At the RPBE//rev-vdW-DF2 level, MoCp2Cl2 adsorbed on Mo(110) precovered with 9.1 CO per nm² (1.75 nm² cell) (remark: the same calculation in rev-vdW-DF2 missed its lab check on clean surfaces; an adsorbed state may be short-lived) shows an adsorption energy (negative if bound) of 0.62 eV.

According to RPBE//rev-vdW-DF2, SiHF3 adsorbed on Rh(100) (remark: the same calculation in rev-vdW-DF2 missed its lab check; some starts fell apart, so it may be short-lived) has an adsorption energy (negative if bound) of 0.13 eV and a formation energy (against HF(g), SiH4(g) and H2(g)) of -3.39 eV.

At the rev-vdW-DF2 level, HI/Ru(0001) precovered with cod at a density of 1.3 nm⁻² (1.59 nm² cell, cod: 1,5-cyclooctadiene) (remark: this method missed its lab check on clean surfaces) shows an adsorption energy (negative if bound) of -0.75 eV.

According to r2SCAN+rVV10//rev-vdW-DF2, HCHO adsorbate on Ir(111) predosed with 1.9 hfac per square nanometre (1.61 nm² cell, hfac: hexafluoroacetylacetonate) (remark: the same calculation in rev-vdW-DF2 missed its lab check on clean surfaces) has an adsorption energy (negative if bound) of -1.31 eV.

At the RPBE-D3//r2SCAN+rVV10 level, clean monoclinic ZrO2(-111) substrate after Cr(CO)6 adsorption (coverage 0.75 per nm², intact) (remark: not checked against measurements) shows an adsorption energy (negative if bound) of -0.59 eV.

According to HSE06-D3//r2SCAN+rVV10, SiH2(NEt2)2 adsorbed on hydroxylated bixbyite In2O3(111), with 3.4 bridging OH per nm² (coverage 0.56 per nm², intact) (remark: not checked against measurements; at best metastable, as a reacted form is lower in r2SCAN+rVV10; a bond of the surface opens) has an adsorption energy (negative if bound) of -1.81 eV.

At the HSE06-D3//r2SCAN+rVV10 level, W(CO)6 adsorbed on fluorinated anatase TiO2(101), with 5.2 terminal F and 5.2 bridging F per nm² (coverage 0.86 per nm², intact) (remark: not checked against measurements; the gap nearly closes, so it's sensitive to the cell and method) shows an adsorption energy (negative if bound) of -0.62 eV.

According to RPA@PBEsol//r2SCAN+rVV10, MoOCl4 adsorbed on bare Ge(100), with buckled dimers (p(2×2)) (coverage 0.78 per nm², intact) (remark: not checked against measurements; at best metastable, as a reacted form is lower in r2SCAN+rVV10) has an adsorption energy (negative if bound) of -2.81 eV.

At the HSE06-D3//r2SCAN+rVV10 level, WF6 adsorbed on AlN(10-10), with one NH2 on each top Al and one H on each top N (coverage 1.08 per nm², intact) (remark: not checked against measurements; at best metastable, as a reacted form is lower in r2SCAN+rVV10; a bond of the surface opens) shows an adsorption energy (negative if bound) of -1.38 eV.

According to RPBE-D3//r2SCAN+rVV10, NO adsorbed on hydroxylated monoclinic HfO2(001) with 7.6 × 10¹⁴ bridging OH per cm² (coverage 0.95 per nm², intact) (remark: not checked against measurements) has an adsorption energy (negative if bound) of -0.31 eV.

According to r2SCAN+rVV10//rev-vdW-DF2, SiH3N(CH3)2 adsorbed on the I-precovered Si-terminated C54-TiSi2(111) surface (5.9 I/nm²) (1.36 nm² cell) (remark: the same calculation in rev-vdW-DF2 missed its lab check on clean surfaces; an adsorbed state may be short-lived; the layer has a lower arrangement that the search missed) has an adsorption energy (negative if bound) of -0.46 eV.

According to rev-vdW-DF2, atomic F adsorbed on Ru/Si-terminated CsCl-type RuSi(110) precovered with 12.3 F per nm² (0.97 nm² cell) (remark: this method missed its lab check on clean surfaces; the surface itself rearranges; the layer rearranges into a lower form than its reference; the layer has a lower arrangement that the search missed; may include a further rebuilding of the surface) has an adsorption energy (negative if bound) of -4.24 eV.

At the optB88-vdW//rev-vdW-DF2 level, TiI4* on I-precovered Al-terminated γ-TiAl(110) (6.6 I per nm²) (1.37 nm² cell) (remark: the same calculation in rev-vdW-DF2 missed its lab check on clean surfaces; the surface itself rearranges; may include a further rebuilding of the surface) shows an adsorption energy (negative if bound) of -0.72 eV.